Computed values

r2SCAN run on NiPtFe₂ (Cmmm, no. 65) finished: net magnetic moment μ = 1.8 Bohr magnetons per atom
WC run on AlMn₆BSb (P6̄, no. 174), spins alternating (0001) planes finished: net magnetic moment μ = 0.8 Bohr magnetons per atom
revPBE run on L12 FeNi₃ (Pm3̄m, no. 221) finished: net magnetic moment μ = 1.2 Bohr magnetons per atom [expt.: saturation moment per atom 1.2 μB (Cu3Au type, ordered, approximate)]
PBE+U run on V₂NiCaO₇ (Pmmn, no. 59) finished: net magnetic moment μ = 0.2 Bohr magnetons per atom
PBEsol run on Fe2Co4ZnSi (R-3m) finished: net magnetic moment μ = 1.2 Bohr magnetons per atom
AM05 run on bcc Co finished: net magnetic moment μ = 1.7 Bohr magnetons per atom [expt.: saturation moment per atom 1.41 μB (bcc)]
vdW-DF-C09 run on Ti₂LuScO₆ (P3̄m1, no. 164), +2.4% biaxial strain in the (10-10) plane finished: net magnetic moment μ = 0.1 Bohr magnetons per atom
PBE+U run on sigma-Ni₂P₂O₇, -1% biaxial strain in the (001) plane (remark: not the ground state) finished: net magnetic moment μ = 0.4 Bohr magnetons per atom